Computed values

We ran r2SCAN on PdInSb (palladium indium antimonide) in Aem2 and found that its total magnetic moment per atom is 0.00 Bohr magnetons per atom.

We ran r2SCAN on Ca9W2O9 (calcium tungsten oxide) in P4/nmm and found that its total magnetic moment per atom is 0.00 Bohr magnetons per atom.

When LiMg15Al2Te18 (lithium magnesium aluminum telluride) in P-1 is calculated with r2SCAN, the ρ_calc is 3.74 g/cm3, the energy relative to competing phases is 31 meV atom⁻¹ and the cohesive energy of the solid is 3.07 eV atom⁻¹.

We ran HSE06 on cubic barium stannate and found that its theoretical band gap is 2.51 eV. As measured, it has a band gap of 2.99 eV (cubic perovskite, single crystal, 297 K, indirect, optical transmission).

We ran r2SCAN on SrAuO2 (strontium gold oxide) in C2/m and found that its heat of formation is -1.69 eV atom⁻¹.

We ran r2SCAN on a (1 1 0)-oriented surface of Nb5Sb4 (niobium antimonide) in I4/m (remark: on (110), next to Nb) and found that its ΔE‡_diss from H2(g) (r²SCAN) is 0.47 eV, its Ea(H2* dissociation, r2SCAN) is 0.81 eV, its H2 dissociation TS energy (r2SCAN) is 0.47 eV and its r2SCAN dissociative adsorption energy of H2 (adjacent fragments) is 0.27 eV.

When ScIrMo3O12 in R-3 is calculated with r2SCAN+U, the mean atomic volume is 18.3 Å³ per atom.

We ran r2SCAN on the Ni-Sn compound NiSn3 in Cmce and found that its mean atomic volume is 21.3 Å³ per atom.

We ran r2SCAN on a (10-10)-oriented surface of AgPb3SiSe4Br3 in P63 (another cut) and found that its surface energy γ is 0.19 J/m^2.

When the neutral vanadium vacancy (Vac_V) in patronite vanadium tetrasulfide in C2/c (V-rich) is calculated with r2SCAN+rVV10, the defect formation enthalpy ΔHf is 4.29 eV.

We ran HSE06 on CsZnPH4Br4 in P21/c and found that its theoretical minimum direct band gap is 5.16 eV.

We ran r2SCAN on CmGa15As16 in I-43m and found that its modulus of rigidity (G) is 36 GPa and its tensile modulus is 92 GPa.

When a (0 0 1)-oriented surface of Cu-Au-Be compound Cu2AuBe2 in I4/mmm is calculated with r2SCAN, the C adsorption energy (r2SCAN) is 1.96 eV, the CO adsorption energy (r2SCAN) is -1.09 eV and the E_ads(C) − E_ads(CO) (r²SCAN) is 3.05 eV.

We ran r2SCAN+rVV10 on RbTaNb2O8 (rubidium tantalum niobium oxide) in C2/c and found that its modulus of rigidity (G) is 40 GPa and its tensile modulus is 102 GPa.

We ran r2SCAN on Co9Ga8Sb2 (cobalt gallium antimonide) in I4/mmm and found that its mean atomic volume is 13.3 Å³ per atom.

When Y16Zr21N40 (yttrium zirconium nitride) in R-3m is calculated with PBEsol, the bulk modulus B is 209 GPa.

We ran r2SCAN on a (0 0 1)-oriented surface of Ca3Al2Te2O12 in I41/acd and found that its surface energy γ is 1.26 J/m^2.

When CsNi4P3 (cesium nickel phosphide) in P4/mmm is calculated with r2SCAN, the area-weighted mean surface energy from the Wulff construction is 0.53 J/m^2, the area fraction of the dominant facet family in the Wulff shape is 56 %, the flatness of the minimum-surface-energy crystal shape is 2.47, the elongation of the equilibrium crystal habit is 1, the sphericity of the equilibrium crystal shape is 0.77 and the formation energy of a 5-nanometer particle is -0.446 eV atom⁻¹.

We ran r2SCAN on B2 TiRu in Pm-3m and found that its total magnetic moment per atom is 0.00 Bohr magnetons per atom.

When a (1 1 0)-oriented surface of BiSbO3 in P21212 is calculated with r2SCAN, the surface energy γ is 0.18 J/m^2.

We ran r2SCAN on LuN in Fm-3m and found that its total magnetic moment per atom is 0.00 Bohr magnetons per atom.

When rock-salt InAs in Fm-3m is calculated with r2SCAN, the total magnetic moment per atom is 0.00 Bohr magnetons per atom.

We ran r2SCAN+U ΔSCF, scaled to measurement on Sr5(PO4)3Cl in P63/m and found that its energy of the first 4f → 5d absorption band of Eu²⁺ is 2.95 eV and its Eem(Eu²⁺, 5d→4f) is 2.67 eV.

We ran r2SCAN+rVV10 on K2La5In2Te6 (potassium lanthanum indium telluride) in P63mc and found that its bulk modulus B is 39 GPa.

When LiHoTe2 (lithium holmium telluride) in I41/amd is calculated with r2SCAN (remark: 4f moments left out), the total magnetic moment per atom is 0.00 Bohr magnetons per atom.

We ran r2SCAN on a (1 0 1)-oriented surface of SrRhGe3 (strontium rhodium germanide) in Cmmm and found that its surface energy γ is 0.90 J/m^2.

When a (20-21)-oriented surface of Mg-Pt compound MgPt3 in P63/mmc is calculated with r2SCAN, the surface energy γ is 1.69 J/m^2.

When GeSi7 in P21 is calculated with HSE06, the theoretical minimum direct band gap is 1.66 eV and the theoretical band gap including spin-orbit coupling is 1.47 eV.

When NH4InSeS in P212121 is calculated with r2SCAN+rVV10, the bulk modulus B is 21 GPa.

We ran r2SCAN on a (0001)-oriented surface of LuV17B36 (lutetium vanadium boride) in P6/mmm and found that its surface energy γ is 2.82 J/m^2.

When the (111) surface of InSi23 in Pm-3n is calculated with RPBE, the energy of nitrogen adsorption with the revised Perdew–Burke–Ernzerhof (RPBE) functional is -0.21 eV.

We ran the study of adsorption in HSE06 (starting from r2SCAN's structures) on a (01-11)-oriented surface of A-type neodymium oxide and found that its adsorption energy E_ads of C at the HSE06 level is 5.02 eV.